Within DFT (LDA), anatase TiO2 with 1 Sc for Ti and 1 V for Ti in 16 formula units (lowest arrangement found, stress-free, space group P1, the ideal anatase cell's axes a ≤ b, single domain at 0 K and fixed strain) (remark: the same calculation in r2SCAN+rVV10 missed its lab check; the cell is polar, so this may be a frozen ferroelectric's response) is found to have an ε_r along a between E = −1 and +1 MV/cm of 54.2, a change in a-axis polarization from 0 to 1 MV/cm for the field polarity with the smaller response of 4.61 μC/cm2, an energy storage density (ESD) at 1 MV/cm in the stiffer of the ±a directions of 2.28 J/cm³, an induced dipole moment per unit volume along a at 1 MV/cm (softer bias polarity) of 4.82 μC/cm2 and an energy stored per unit volume at 1 MV/cm along a, in the more easily polarised sense of 2.42 J/cm³. rutile-phase TiO2 doped substitutionally with 2 Ga in place of Ti and interstitially with 2 Li per 8 formula units (configuration: lowest energy found, geometry: stress-free, space group: C2, axes: ideal rutile with a ≤ b, single domain, 0 K, fixed strain) was studied in DFT-PBEsol (remark: the same calculation in r2SCAN+rVV10 missed its lab check; functionals give different forms of the rutile cell; undoped rutile TiO2 comes out much too soft), where its dielectric constant along c between fields of ±1 MV/cm equals 46.9, its induced dipole moment per unit volume at 1 MV/cm along +c or −c, whichever is dielectrically stiffer equals 4.04 μC/cm2, its energy storage density at 1 MV/cm in the stiffer direction along the c axis equals 2.01 J/cm³, its P(1 MV/cm) − P(0) along c in the softer sense equals 4.09 μC/cm2 and its volumetric energy density stored on charging to 1 MV/cm along c with the softer bias polarity equals 2.04 J/cm³. Within DFT-PBEsol, perovskite-structured SrTiO3 ((111) film clamped to the lattice of SrIrO3, space group Cc, pseudocubic axes a ≤ b ≤ c, single domain at 0 K and fixed strain) (remark: the same calculation in r2SCAN+rVV10 missed its lab check; functionals disagree on how polar it is; seems to include a switch that may be irreversible; the cell is polar, so this may be a frozen ferroelectric's response; its symmetry isn't settled; omits the quantum motion that keeps real SrTiO3 non-polar) is found to have a large-signal out-of-plane permittivity over ±1 MV/cm of 372, a through-thickness polarization induced by a 1 MV/cm field (polarity with the weaker response) of 26.63 μC/cm2 and a stored energy density U (E = 1 MV/cm, out of plane, stiffer polarity) of 5.39 J/cm³. TiO2:Al (rutile, 2 Al_Ti + 1 V_O in 16 f.u.) (most stable of the arrangements considered, (100) epilayer, +1% equibiaxial strain, symmetry P1, directions of the ideal rutile lattice, one domain at 0 K, strain held constant) was studied in r²SCAN+rVV10 with PBEsol's Born charges and ε∞ (remark: this method missed its lab check; the rutile cell can't hold a distortion that may lower it; the cell is polar, so this may be a frozen ferroelectric's response; undoped rutile TiO2 comes out much too soft), where its large-signal out-of-plane permittivity over ±1 MV/cm equals 92.3, its through-thickness polarization induced by a 1 MV/cm field (polarity with the weaker response) equals 7.79 μC/cm2 and its stored energy density U (E = 1 MV/cm, out of plane, stiffer polarity) equals 3.71 J/cm³. Within DFT (LDA), rutile-phase TiO2 doped substitutionally with 1 Al in place of Ti and interstitially with 1 H per 8 formula units (most stable structure found, P1 symmetry, monodomain (110) film epitaxially constrained to MoO2, axes referred to ideal rutile with a ≤ b, evaluated at fixed strain and 0 K) (remark: the same calculation in r2SCAN+rVV10 missed its lab check; undoped rutile TiO2 comes out much too soft) is found to have a large-signal out-of-plane permittivity over ±1 MV/cm of 48.5, a through-thickness polarization induced by a 1 MV/cm field (polarity with the weaker response) of 4.02 μC/cm2 and a stored energy density U (E = 1 MV/cm, out of plane, stiffer polarity) of 1.97 J/cm³. a rock-salt MgO supercell with 1 of its 16 Mg atoms replaced by Be ((111) film clamped to the lattice of VN, space group Cm, pseudocubic axes a ≤ b ≤ c, single domain at 0 K and fixed strain) was studied in r²SCAN+rVV10 with PBEsol's Born charges and ε∞ (remark: not checked against measurements; r2SCAN+rVV10 misses the rise in permittivity seen in real (Be,Mg)O films), where its large-signal out-of-plane permittivity over ±1 MV/cm equals 9.91, its through-thickness polarization induced by a 1 MV/cm field (polarity with the weaker response) equals 0.79 μC/cm2 and its stored energy density U (E = 1 MV/cm, out of plane, stiffer polarity) equals 0.39 J/cm³. perovskite-phase SrTiO3 with Y occupying 2 of the Sr sites and Al occupying 2 of the Ti sites in 8 formula units (single quasirandom supercell, lattice fixed at its zero-stress parameters, P1 symmetry, a ≤ b ≤ c in pseudocubic notation, single-domain state at 0 K) was studied in DFT-PBEsol (remark: the same calculation in r2SCAN+rVV10 missed its lab check; the cell is polar, so this may be a frozen ferroelectric's response; omits the quantum motion that keeps real SrTiO3 non-polar), where its ε_r along a between E = −1 and +1 MV/cm equals 90.0, its change in a-axis polarization from 0 to 1 MV/cm for the field polarity with the smaller response equals 6.88 μC/cm2, its energy storage density (ESD) at 1 MV/cm in the stiffer of the ±a directions equals 3.12 J/cm³, its induced dipole moment per unit volume along a at 1 MV/cm (softer bias polarity) equals 8.88 μC/cm2 and its energy stored per unit volume at 1 MV/cm along a, in the more easily polarised sense equals 4.22 J/cm³. Within r²SCAN+rVV10 with PBEsol's Born charges and ε∞, a (001)-stacked superlattice of perovskite-structured SrTiO3 and SrSnO3 (1 and 1 cation planes in turn, stress-free, space group P1, pseudocubic axes a ≤ b, single domain at 0 K and fixed strain) (remark: this method missed its lab check; functionals disagree on how polar it is; the cell is polar, so this may be a frozen ferroelectric's response; its symmetry isn't settled; omits the quantum motion that keeps real SrTiO3 non-polar) is found to have an effective dielectric permittivity across the layers for a field swing of ±1 MV/cm of 26.8, a polarization induced by 1 MV/cm (normal to the layers, in the stiffer sense) of 2.29 μC/cm², an energy density stored at 1 MV/cm (normal to the layers, in the stiffer sense) of 1.12 J/cm³, a polarization induced by 1 MV/cm (normal to the layers, in the softer sense) of 2.29 μC/cm² and an energy density stored at 1 MV/cm (normal to the layers, in the softer sense) of 1.18 J/cm³. TiO2:Al (rutile, 2 Al_Ti + 1 V_O in 16 f.u.) (most stable structure found, P1 symmetry, monodomain (110) film epitaxially constrained to SnO2, axes referred to ideal rutile with a ≤ b, evaluated at fixed strain and 0 K) was studied in r²SCAN+rVV10 with PBEsol's Born charges and ε∞ (remark: this method missed its lab check; the rutile cell can't hold a distortion that may lower it; for one orientation of the dopants; the cell is polar, so this may be a frozen ferroelectric's response; undoped rutile TiO2 comes out much too soft), where its large-signal out-of-plane permittivity over ±1 MV/cm equals 37.5, its through-thickness polarization induced by a 1 MV/cm field (polarity with the weaker response) equals 3.20 μC/cm2 and its stored energy density U (E = 1 MV/cm, out of plane, stiffer polarity) equals 1.59 J/cm³. Within DFT-PBEsol, perovskite SrTiO3 with 4 Ca for Sr in 8 formula units (one quasi-random cell, (111) film at 0% biaxial strain, space group P1, pseudocubic axes a ≤ b ≤ c, single domain at 0 K and fixed strain) (remark: the same calculation in r2SCAN+rVV10 missed its lab check; the perovskite cell's tilts and polarity may come from its cation order; seems to include a switch that may be irreversible; the cell is polar, so this may be a frozen ferroelectric's response; omits the quantum motion that keeps real SrTiO3 non-polar) is found to have a large-signal out-of-plane permittivity over ±1 MV/cm of 165, a through-thickness polarization induced by a 1 MV/cm field (polarity with the weaker response) of 9.16 μC/cm2 and a stored energy density U (E = 1 MV/cm, out of plane, stiffer polarity) of 4.00 J/cm³. Within r²SCAN+rVV10 with PBEsol's Born charges and ε∞, anatase TiO2 with 1 Si for Ti in 8 formula units ((001) film at +2% biaxial strain, space group P-42m, the ideal anatase cell's axes a ≤ b, single domain at 0 K and fixed strain) (remark: this method missed its lab check) is found to have a large-signal out-of-plane permittivity over ±1 MV/cm of 23.0, an induced out-of-plane polarisation at a field of 1 MV/cm of 1.95 μC/cm2 and an out-of-plane energy storage density at 1 MV/cm of 0.98 J/cm³. rutile TiO2 with 1 Ga for Ti and 1 V for Ti in 8 formula units (lowest arrangement found, stress-free, space group P1, the ideal rutile cell's axes a ≤ b, single domain at 0 K and fixed strain) was studied in DFT (LDA) (remark: the same calculation in r2SCAN+rVV10 missed its lab check; the cell is polar, so this may be a frozen ferroelectric's response; undoped rutile TiO2 comes out much too soft), where its dielectric constant along c between fields of ±1 MV/cm equals 71.2, its induced dipole moment per unit volume at 1 MV/cm along +c or −c, whichever is dielectrically stiffer equals 6.19 μC/cm2, its energy storage density at 1 MV/cm in the stiffer direction along the c axis equals 3.08 J/cm³, its P(1 MV/cm) − P(0) along c in the softer sense equals 6.24 μC/cm2 and its volumetric energy density stored on charging to 1 MV/cm along c with the softer bias polarity equals 3.11 J/cm³. Within DFT (LDA), perovskite SrTiO3 with 1 W substituting for Ti and 1 Sr vacancy per 8 formula units (lowest arrangement found, stress-free, space group R3, pseudocubic axes a ≤ b ≤ c, single domain at 0 K and fixed strain) (remark: the same calculation in r2SCAN+rVV10 missed its lab check; the field probably drives it into or near another form; the cell is polar, so this may be a frozen ferroelectric's response; omits the quantum motion that keeps real SrTiO3 non-polar) is found to have a dielectric constant along c between fields of ±1 MV/cm of 183, an induced dipole moment per unit volume at 1 MV/cm along +c or −c, whichever is dielectrically stiffer of 7.90 μC/cm2, an energy storage density at 1 MV/cm in the stiffer direction along the c axis of 3.65 J/cm³, a P(1 MV/cm) − P(0) along c in the softer sense of 24.36 μC/cm2 and a volumetric energy density stored on charging to 1 MV/cm along c with the softer bias polarity of 12.88 J/cm³. anatase TiO2 with 1 Dy for Ti and 1 Ta for Ti in 8 formula units (lowest arrangement found, stress-free, space group P1, the ideal anatase cell's axes a ≤ b, single domain at 0 K and fixed strain) was studied in DFT-PBEsol (remark: the same calculation in r2SCAN+rVV10 missed its lab check; functionals disagree on whether it's polar; seems to include a switch that may be irreversible; the cell is polar, so this may be a frozen ferroelectric's response), where its ε_r along b between E = −1 and +1 MV/cm equals 104, its polarization change ΔP along b under a field of 1 MV/cm applied in the stiffer sense equals 4.84 μC/cm2, its energy storage density at 1 MV/cm along b, in the stiffer direction equals 2.37 J/cm³, its induced polarisation along the b axis at 1 MV/cm (softer polarity) equals 13.37 μC/cm2 and its energy-storage density W at E = 1 MV/cm (E ∥ b, softer polarity) equals 2.47 J/cm³. Within DFT (LDA), perovskite SrTiO3 with 1 Ca substituting for Ti and 1 O vacancy per 4 formula units (most stable arrangement identified, unstressed, Cm (No. 8), pseudo-cubic frame a ≤ b ≤ c, mechanically clamped monodomain at 0 K) (remark: the same calculation in r2SCAN+rVV10 missed its lab check; the perovskite cell is partly reconstructed; the cell is polar, so this may be a frozen ferroelectric's response; omits the quantum motion that keeps real SrTiO3 non-polar) is found to have an ε_r along b between E = −1 and +1 MV/cm of 47.4, a polarization change ΔP along b under a field of 1 MV/cm applied in the stiffer sense of 3.96 μC/cm2, an energy storage density at 1 MV/cm along b, in the stiffer direction of 1.92 J/cm³, an induced polarisation along the b axis at 1 MV/cm (softer polarity) of 4.26 μC/cm2 and an energy-storage density W at E = 1 MV/cm (E ∥ b, softer polarity) of 2.12 J/cm³. perovskite-structured GdScO3 (epitaxial (001) film at -2% misfit strain, P21/m symmetry, a_pc ≤ b_pc, single-domain state at 0 K, strain held fixed) was studied in DFT-PBEsol (remark: not checked against measurements), where its large-signal out-of-plane permittivity over ±1 MV/cm equals 28.6, its induced out-of-plane polarisation at a field of 1 MV/cm equals 2.44 μC/cm2 and its out-of-plane energy storage density at 1 MV/cm equals 1.22 J/cm³. Within DFT-PBEsol, anatase TiO2 with 2 Sc for Ti and 1 W for Ti in 16 formula units (lowest arrangement found, stress-free, space group C2, the ideal anatase cell's axes a ≤ b, single domain at 0 K and fixed strain) (remark: the same calculation in r2SCAN+rVV10 missed its lab check; functionals give different space groups) is found to have an ε_r along b between E = −1 and +1 MV/cm of 75.1, a polarization change ΔP along b under a field of 1 MV/cm applied in the stiffer sense of 5.62 μC/cm2, an energy storage density at 1 MV/cm along b, in the stiffer direction of 2.54 J/cm³, an induced polarisation along the b axis at 1 MV/cm (softer polarity) of 7.49 μC/cm2 and an energy-storage density W at E = 1 MV/cm (E ∥ b, softer polarity) of 2.61 J/cm³. Within DFT-PBEsol, rutile TiO2 codoped with 1 Al_Ti and 1 Ta_Ti per 8 f.u. ((101) film with in-plane lattice fixed to MoO2, most favorable arrangement found, P1 symmetry, in the ideal rutile frame, one domain, fixed-cell response at 0 K) (remark: the same calculation in r2SCAN+rVV10 missed its lab check; for one orientation of the dopants; undoped rutile TiO2 comes out much too soft) is found to have a large-signal out-of-plane permittivity over ±1 MV/cm of 106, a through-thickness polarization induced by a 1 MV/cm field (polarity with the weaker response) of 9.27 μC/cm2 and a stored energy density U (E = 1 MV/cm, out of plane, stiffer polarity) of 4.34 J/cm³. Within DFT (LDA), anatase (TiO2)_8 containing 6 substitutional Sn at Ti positions (single quasirandom cell, relaxed to σ = 0, SG C2/m, ideal anatase axes a ≤ b, one domain, 0 K, constant strain) (remark: the same calculation in r2SCAN+rVV10 missed its lab check) is found to have an ε_r along b between E = −1 and +1 MV/cm of 14.2, an induced polarisation along the b axis at 1 MV/cm of 1.17 μC/cm2 and an energy-storage density W at E = 1 MV/cm (E ∥ b) of 0.58 J/cm³. Within DFT (LDA), perovskite-structured NdGaO3 (Pnma symmetry, zero-stress reference cell, pseudo-cubic basis c ≥ b ≥ a, single domain, fixed-cell response at 0 K) (remark: not checked against measurements) is found to have a dielectric constant along c between fields of ±1 MV/cm of 20.1, a polarization change ΔP along c under an applied field of 1 MV/cm of 1.69 μC/cm2 and an energy stored per unit volume in a 1 MV/cm field parallel to c of 0.85 J/cm³. Within r²SCAN+rVV10 with PBEsol's Born charges and ε∞, rutile-type TiO2 ((001) epilayer, in-plane biaxial strain -0.5%, space group P42/mnm, rutile prototype axes a ≤ b, monodomain, strain clamped, T = 0 K) (remark: this method missed its lab check; undoped rutile TiO2 comes out much too soft) is found to have a large-signal out-of-plane permittivity over ±1 MV/cm of 283, an induced out-of-plane polarisation at a field of 1 MV/cm of 24.93 μC/cm2 and an out-of-plane energy storage density at 1 MV/cm of 11.00 J/cm³. an anatase TiO2 supercell of 8 formula units with 1 In and 1 Sb substituting for Ti (lowest in energy of the arrangements tried, relaxed to σ_ij = 0, P1 space group, ideal anatase frame with a ≤ b, one domain, fixed-strain response at 0 K) was studied in DFT (LDA) (remark: the same calculation in r2SCAN+rVV10 missed its lab check; the cell is polar, so this may be a frozen ferroelectric's response), where its ε_r along b between E = −1 and +1 MV/cm equals 48.3, its polarization change ΔP along b under a field of 1 MV/cm applied in the stiffer sense equals 4.07 μC/cm2, its energy storage density at 1 MV/cm along b, in the stiffer direction equals 1.95 J/cm³, its induced polarisation along the b axis at 1 MV/cm (softer polarity) equals 4.31 μC/cm2 and its energy-storage density W at E = 1 MV/cm (E ∥ b, softer polarity) equals 2.11 J/cm³. Within DFT (LDA), rutile TiO2 with 2 Al for Ti and 1 O vacancy in 8 formula units (lowest arrangement found, (101) film strained 50% of the way to the lattice of RuO2, space group P1, the ideal rutile cell's axes, single domain at 0 K and fixed strain) (remark: the same calculation in r2SCAN+rVV10 missed its lab check; undoped rutile TiO2 comes out much too soft) is found to have a large-signal out-of-plane permittivity over ±1 MV/cm of 58.2, a through-thickness polarization induced by a 1 MV/cm field (polarity with the weaker response) of 4.98 μC/cm2 and a stored energy density U (E = 1 MV/cm, out of plane, stiffer polarity) of 2.45 J/cm³. Within r²SCAN+rVV10 with PBEsol's Born charges and ε∞, aluminum- and fluorine-doped TiO2 anatase (1 Al in place of titanium and 1 F in place of oxygen in 16 formula units) (lowest arrangement found, stress-free, space group Pm, the ideal anatase cell's axes a ≤ b, single domain at 0 K and fixed strain) (remark: this method missed its lab check) is found to have an ε_r along b between E = −1 and +1 MV/cm of 50.4, an induced polarisation along the b axis at 1 MV/cm of 4.38 μC/cm2 and an energy-storage density W at E = 1 MV/cm (E ∥ b) of 2.17 J/cm³. gallium-doped TiO2 in the rutile phase (3 Ga replacing Ti, 1 Ga interstitial, 16-f.u. cell) (configuration: lowest energy found, geometry: stress-free, space group: P1, axes: ideal rutile with a ≤ b, single domain, 0 K, fixed strain) was studied in r²SCAN+rVV10 with PBEsol's Born charges and ε∞ (remark: this method missed its lab check; the rutile cell can't hold a distortion that may lower it; undoped rutile TiO2 comes out much too soft), where its dielectric constant along c between fields of ±1 MV/cm equals 52.3, its induced dipole moment per unit volume at 1 MV/cm along +c or −c, whichever is dielectrically stiffer equals 4.50 μC/cm2, its energy storage density at 1 MV/cm in the stiffer direction along the c axis equals 2.24 J/cm³, its P(1 MV/cm) − P(0) along c in the softer sense equals 4.59 μC/cm2 and its volumetric energy density stored on charging to 1 MV/cm along c with the softer bias polarity equals 2.30 J/cm³. a superlattice built from repeated rutile TiO2/HfO2 (001) bilayers (1 and 1 cation planes in turn, stress-free, space group Cmm2, the ideal rutile cell's axes a ≤ b, single domain at 0 K and fixed strain) was studied in DFT (LDA) (remark: the same calculation in r2SCAN+rVV10 missed its lab check; the cell is polar, so this may be a frozen ferroelectric's response; undoped rutile TiO2 comes out much too soft), where its effective dielectric permittivity across the layers for a field swing of ±1 MV/cm equals 33.2, its polarization induced by 1 MV/cm (normal to the layers, in the stiffer sense) equals 2.76 μC/cm², its energy density stored at 1 MV/cm (normal to the layers, in the stiffer sense) equals 1.35 J/cm³, its polarization induced by 1 MV/cm (normal to the layers, in the softer sense) equals 2.94 μC/cm² and its energy density stored at 1 MV/cm (normal to the layers, in the softer sense) equals 1.48 J/cm³. Within DFT (LDA), CaTiO3 (perovskite, 8 f.u.) with 1 Ga-for-Ti and 1 Nb-for-Ti substitutions (most stable configuration found, fully relaxed, P1 symmetry, pseudocubic a ≤ b ≤ c, clamped single-domain values at 0 K) (remark: the same calculation in r2SCAN+rVV10 missed its lab check; functionals disagree on how polar it is; the cell is polar, so this may be a frozen ferroelectric's response; r2SCAN+rVV10 overestimates undoped CaTiO3's permittivity) is found to have an ε_r along b between E = −1 and +1 MV/cm of 120, a polarization change ΔP along b under a field of 1 MV/cm applied in the stiffer sense of 10.34 μC/cm2, an energy storage density at 1 MV/cm along b, in the stiffer direction of 4.38 J/cm³, an induced polarisation along the b axis at 1 MV/cm (softer polarity) of 10.81 μC/cm2 and an energy-storage density W at E = 1 MV/cm (E ∥ b, softer polarity) of 4.43 J/cm³. rutile-structured TiO2 with Ti-site Hf substitution (1 in 8 f.u.) (stress-free, space group C2/m, the ideal rutile cell's axes a ≤ b, single domain at 0 K and fixed strain) was studied in r²SCAN+rVV10 with PBEsol's Born charges and ε∞ (remark: this method missed its lab check; undoped rutile TiO2 comes out much too soft), where its dielectric constant along c between fields of ±1 MV/cm equals 212, its polarization change ΔP along c under an applied field of 1 MV/cm equals 18.67 μC/cm2 and its energy stored per unit volume in a 1 MV/cm field parallel to c equals 8.66 J/cm³. an anatase TiO2 supercell of 8 formula units with 2 Ga and 1 W substituting for Ti (most stable arrangement identified, unstressed, Cm (No. 8), ideal anatase frame with a ≤ b, mechanically clamped monodomain at 0 K) was studied in DFT-PBEsol (remark: the same calculation in r2SCAN+rVV10 missed its lab check), where its ε_r along b between E = −1 and +1 MV/cm equals 45.2, its polarization change ΔP along b under a field of 1 MV/cm applied in the stiffer sense equals 3.81 μC/cm2, its energy storage density at 1 MV/cm along b, in the stiffer direction equals 1.85 J/cm³, its induced polarisation along the b axis at 1 MV/cm (softer polarity) equals 4.02 μC/cm2 and its energy-storage density W at E = 1 MV/cm (E ∥ b, softer polarity) equals 1.99 J/cm³. Within r²SCAN+rVV10 with PBEsol's Born charges and ε∞, an anatase TiO2 supercell of 8 formula units with 1 Nd and 1 Ta substituting for Ti (lowest in energy of the arrangements tried, relaxed to σ_ij = 0, P1 space group, ideal anatase frame with a ≤ b, one domain, fixed-strain response at 0 K) (remark: this method missed its lab check; the cell is polar, so this may be a frozen ferroelectric's response) is found to have an ε_r along a between E = −1 and +1 MV/cm of 46.2, a change in a-axis polarization from 0 to 1 MV/cm for the field polarity with the smaller response of 3.83 μC/cm2, an energy storage density (ESD) at 1 MV/cm in the stiffer of the ±a directions of 1.89 J/cm³, an induced dipole moment per unit volume along a at 1 MV/cm (softer bias polarity) of 4.17 μC/cm2 and an energy stored per unit volume at 1 MV/cm along a, in the more easily polarised sense of 2.12 J/cm³. Within r²SCAN+rVV10 with PBEsol's Born charges and ε∞, the Ruddlesden-Popper form of Ca3Ti2O7 ((001) film at -2% biaxial strain, space group Cmc21, the ideal Ruddlesden-Popper cell's axes a ≤ b, single domain at 0 K and fixed strain) (remark: this method missed its lab check; the cell is polar, so this may be a frozen ferroelectric's response) is found to have a large-signal out-of-plane permittivity over ±1 MV/cm of 29.3, an induced out-of-plane polarisation at a field of 1 MV/cm of 2.51 μC/cm2 and an out-of-plane energy storage density at 1 MV/cm of 1.25 J/cm³. Within DFT-PBEsol, Sr-doped anatase TiO2 with 1 Sr substituting for Ti and 1 oxygen vacancy per 16 formula units (lowest arrangement found, stress-free, space group Pm, the ideal anatase cell's axes a ≤ b, single domain at 0 K and fixed strain) (remark: the same calculation in r2SCAN+rVV10 missed its lab check; the cell is polar, so this may be a frozen ferroelectric's response) is found to have an ε_r along b between E = −1 and +1 MV/cm of 65.3, an induced polarisation along the b axis at 1 MV/cm of 5.70 μC/cm2 and an energy-storage density W at E = 1 MV/cm (E ∥ b) of 2.66 J/cm³.